First-principles data

Crystal; Space group; Method; Remark; Mixing energy relative to TaRu3Si2 and TaPd3Si2 in the P4/mmm structure [meV per atom]
Ta2PdRu5Si4; I4/mmm; PBEsol; doubtful; -1.441